## TiPd12Bi3 [P4/mmm, #123]
r²SCAN results
interband ε2 (0.5 eV): 56
interband ε2 (0.75 eV): 43
interband ε2 (1 eV): 41
interband ε2 (1.25 eV): 36
interband ε2 (1.5 eV): 34
interband ε2 (2 eV): 35

## Hf4SiC2P [P-6m2, #187]
r²SCAN results
interband ε2 (0.5 eV): 33
interband ε2 (0.75 eV): 27
interband ε2 (1 eV): 25
interband ε2 (1.25 eV): 24
interband ε2 (1.5 eV): 24
interband ε2 (2 eV): 21

## HfZrAuIn [P4mm]
r²SCAN results
interband ε2 (3 eV): 12
interband ε2 (5 eV): 9.9

## Ag3Ga2Al [Pmmn, #59]
r²SCAN results
interband ε2 (3 eV): 13
interband ε2 (5 eV): 3.2

## NdNiO3 [Pnma, #62]
r2SCAN+U results
interband ε2 (3 eV): 2.9
interband ε2 (5 eV): 1.2

## MgRh3Ga2 [P6/mmm, #191]
r²SCAN results
interband ε2 (0.5 eV): 51
interband ε2 (0.75 eV): 61
interband ε2 (1 eV): 40
interband ε2 (1.25 eV): 38
interband ε2 (1.5 eV): 23
interband ε2 (2 eV): 14

## Mg4Ag3Sn [R-3m, #166]
r²SCAN results
interband ε2 (3 eV): 6.4
interband ε2 (5 eV): 2.3

## La4P2Te [R-3m, #166]
r2SCAN+rVV10 results
interband ε2 (0.5 eV): 9.7
interband ε2 (0.75 eV): 11
interband ε2 (1 eV): 13
interband ε2 (1.25 eV): 11
interband ε2 (1.5 eV): 7.4
interband ε2 (2 eV): 4.7